polar orthorhombic (Pca21) ZrO2 with Y on 6.25% of the cation sites and compensating vacancies on 1.56% of the O sites, with the dopants filling adjacent cation planes in turn, normal to the polar phase's c axis, stress-free, Zr30Y2O63 cell, uniform polarization reversal with oxygen crossing the cation planes, through Pbcm by r2SCAN+rVV10 (remark: not checked against measurements) → polarization reversal barrier 141.4 meV per formula unit, end-point energy difference of the switching path (final minus initial) at fixed dopant arrangement -0.1 meV per formula unit, half of the polarisation reversal 2P_s along the c-axis 71.1 μC/cm2
the gas-phase reaction Mn(OAc)2 → Mn(OAc) + OAc by a collision-limit estimate on ωB97M(2)//PBE0-D3(BJ) (remark: not checked against measurements; the functionals disagree widely) → log10 of the upper-bound first-order rate constant (s⁻¹) in the high-pressure limit at 200 °C -31.6, log10 of the upper-bound first-order rate constant (s⁻¹) in the high-pressure limit at 300 °C -22.6, log10 of the upper-bound first-order rate constant (s⁻¹) in the high-pressure limit at 400 °C -16.3
gas-phase reaction MoF6 + C6H5OH → Mo(OC6H5)F5 + HF, second reactant: a molecular model of a phenolic hydroxyl; surface modeled: an oxidised carbon mask, or a resist by PBE0-D3(BJ)//ωB97X-D3(BJ) (remark: not checked against measurements) → activation enthalpy ΔH‡ at 298 K for the singlet pathway from isolated reactants 50.5 kJ mol⁻¹
(101) surface of α-cristobalite SiO2 with a single-silanol density of 4.9 nm⁻², surface O atom (bonded to Si, and to Mo of the adsorbate; level with the adsorbate-free surface's top heavy atom) beside the adsorbed product of the step O-MoOCl3* + H → O-MoOCl2* + HCl (earlier: MoOCl4 binds at O-H and loses Cl as HCl), coverage 0.61 per nm² by HSE06 ΔSCF on r2SCAN+rVV10 geometries (remark: its lab check passed, but had no case like this; the product may have lower forms) → O 1s XPS binding energy referred to the vacuum level of the surface before adsorption and calibrated to a single measured peak 536.99 eV, O 1s BE shift from the substrate signal -0.96 eV
gas-phase dissociative electron attachment e⁻ + SiF2(SMe) → SiF2⁻ + SMe by B2GP-PLYP-D3(BJ)//ωB97X-D3(BJ) (remark: not checked against measurements) → 0 K thermochemical threshold energy 1.38 eV
aqueous oxidation of the Si-Si bond of SiH2(OH)-SiH2PH2 (a cluster model of phosphorus-doped silicon) by H2O2, 3 further explicit waters, etchant at 1 mol/L, multistep oxidation by DLPNO-CCSD(T)/CBS//B3LYP-D4 plus ωB97M-V/SMD solvation (remark: this method missed its lab check; the change with temperature is unreliable) → log10 of the Eyring rate constant per bond (s⁻¹) at 80 °C and 1 M etchant -2.9
bond-cleaving attack of HF, accompanied by HCl, on the Si–N bond of the Si3N4 cluster model Si(NH2)2F-NHSiH3 in water, 3 further explicit waters, etchant at 1 mol/L, its parts already together, associative path by ωB97M-V/C-PCM//B3LYP-D4 (remark: this method missed its lab check) → Gibbs free energy of the third intermediate (adduct) relative to the separated reactants at 25 °C -82.4 kJ mol⁻¹, ΔG‡ of TS4 measured from the separated reactants at 25 °C (step with 2 H transfers) -63.4 kJ mol⁻¹, relative Gibbs energy of intermediate 4 (adduct, 25 °C, separated reactants taken as zero) -152.1 kJ mol⁻¹, Gibbs free energy at 25 °C of the fifth transition structure (breaking Si–N bond) referenced to the infinitely separated reactants -125.2 kJ mol⁻¹, relative free energy of the product complex (PC) at 25 °C, with the sum of the isolated reactants set to zero -138.5 kJ mol⁻¹
(2×2)-O_hcp/Ru(0001) at θ_O = 0.25, C atom (bonded to 3 H and N; 1.9 Å above the adsorbate-free surface's top heavy atom; one of 7 alike) of intact adsorbed Sn(NMe2)4, coverage 0.99 per nm² by r2SCAN ΔSCF on r2SCAN+rVV10 geometries (remark: its lab check passed, but had no case like this; at best metastable, as a reacted form is lower; a bond of the surface opens) → C 1s XPS peak position on a Fermi-referenced binding-energy scale calibrated with one measured line 284.38 eV
perovskite BaTiO3 with 2 Y for Ti and 1 O vacancy in 8 formula units, lowest arrangement found, stress-free, space group P1, pseudocubic axes a ≤ b ≤ c by LDA (remark: the same calculation in PBEsol on the r2SCAN+rVV10 structure missed its lab check) → ε_∞ along a 5.22, electronic dielectric constant ε_∞ along b 5.22, electronic (ion-clamped) permittivity along c 5.06
non-crystalline In2O3, O atom (bonded to 3 In; 2.37 Å from the defect) at an O vacancy holding two H (charge 0; as two H on metals; the missing O was bonded to 4 In; nearest metals In at 2.0 Å, In at 2.1 Å, In at 2.9 Å, In at 3.2 Å and In at 3.6 Å) by HSE06 on r2SCAN geometries (remark: such values missed their lab check; a learned potential made the glass; the structure isn't a minimum in HSE06) → ¹⁷O quadrupolar coupling constant C_Q 4.33 MHz
polar orthorhombic (Pca21) HfO2, (101) film at -2% biaxial strain by PBEsol (remark: not checked against measurements) → calculated band gap 4.38 eV
gaseous Pd(guan)2, guan: N,N'-diisopropyl-2-dimethylamidoguanidinato by ωB97M-V//PBE0-D3(BJ) → spin multiplicity 2S+1 of the electronic ground state 1